{"compound": "CrClBr2", "space_group": "C2/m", "system": "sheet, 1 layer", "method": "DFT-HSE06", "electron affinity [eV]": 4.42}
{"compound": "Cs₂ZnSnTe₄(100)", "space_group": "No. 121", "system": "d_slab = 13.5 Å", "method": "DFT (LDA)", "electron affinity [eV]": 4.18}
{"compound": "AlCl₃", "space_group": "No. 148", "system": "2D sheet, 1 ML", "method": "rev-vdW-DF2", "electron affinity [eV]": 2.40}
{"compound": "InAl₃As₂Sb₂(11-20)", "space_group": "No. 160", "system": "d_slab = 10.6 Å", "method": "DFT-HSE06", "electron affinity [eV]": 4.13}
{"compound": "BaZnOS", "space_group": "P3m1", "system": "(11-20) surface, 8.0 Å film", "method": "DFT (LDA)", "electron affinity [eV]": 2.34}
{"compound": "rhombohedral KO₃I(11-20)", "system": "d_slab = 6.2 Å", "method": "DFT-PBEsol", "electron affinity [eV]": 2.96}
{"compound": "SiGe(001)", "space_group": "No. 12", "system": "6.7 Å thick hydrogen-passivated film", "method": "HSE06@PBE", "remark": "doubtful: the cell's symmetry or starting geometry may have kept it from a lower structure", "electron affinity [eV]": 3.09}
{"compound": "CaCl₂(101)", "space_group": "No. 136", "system": "d_slab = 6.9 Å", "method": "mBEEF", "electron affinity [eV]": 2.24}
{"compound": "Sn₂PtS₄Se₂", "space_group": "No. 8", "system": "2D sheet, 1 ML", "method": "HISS", "remark": "doubtful", "electron affinity [eV]": 4.59}
{"compound": "Bi₂O₂Se(100)", "space_group": "No. 15", "system": "d_slab = 8.3 Å", "method": "BEEF-vdW", "electron affinity [eV]": 2.93}
{"compound": "Ca₂Hf₃O₈(100)", "space_group": "No. 12", "system": "d_slab = 5.2 Å", "method": "DFT (LDA)", "electron affinity [eV]": 1.02}
{"compound": "Hf₄PtS₁₀", "space_group": "No. 12", "system": "2D sheet, thickness of 2 layers", "method": "vdW-DF-C09", "electron affinity [eV]": 5.20}
{"compound": "SnGe(10-10)", "space_group": "No. 194", "system": "11.2 Å thick hydrogen-passivated film", "method": "r²SCAN+SOC", "electron affinity [eV]": 3.89}
{"compound": "Pb₃SnSe₃Te(110)", "space_group": "No. 99", "system": "d_slab = 9.4 Å", "method": "HISS", "electron affinity [eV]": 3.71}
{"compound": "Ba₂GaAsP(100)", "space_group": "No. 59", "system": "d_slab = 8.6 Å", "method": "r²SCAN+SOC", "electron affinity [eV]": 2.69}
{"compound": "MgBe₂Zn₂S₅(11-20)", "space_group": "No. 160", "system": "d_slab = 3.7 Å", "method": "DFT-r2SCAN", "electron affinity [eV]": 2.90}
{"compound": "TlGaO₂(010)", "space_group": "No. 46", "system": "d_slab = 12.0 Å", "method": "DFT (LDA)", "electron affinity [eV]": 3.03}
{"compound": "CdZnO₂(010)", "space_group": "No. 33", "system": "d_slab = 3.4 Å", "method": "DFT-r2SCAN", "electron affinity [eV]": 4.16}
{"compound": "RbK₅P₂(11-20)", "space_group": "No. 156", "system": "d_slab = 5.7 Å", "method": "DFT-r2SCAN", "electron affinity [eV]": 1.65}
{"compound": "LiMgH₃(11-20)", "space_group": "No. 148", "system": "d_slab = 9.9 Å", "method": "rMGGAC", "electron affinity [eV]": 1.80}
{"compound": "LaNbO₄(010)", "space_group": "No. 36", "system": "d_slab = 14.6 Å", "method": "HSEsol", "electron affinity [eV]": 2.81}
{"compound": "H2InPO5", "space_group": "P-1", "system": "(001) surface, 13.0 Å film", "method": "WC", "electron affinity [eV]": 4.03}
{"compound": "La2NBi", "space_group": "P4/nmm", "system": "(100) surface, 9.5 Å film", "method": "DFT-r2SCAN", "electron affinity [eV]": 2.31}
{"compound": "MgSn₄ZnO₆", "system": "neutral vacant Sn site (site 1 of 4) in a sheet, 36 atoms per supercell", "method": "vdW-DF2", "remark": "doubtful", "electron affinity [eV]": 4.79}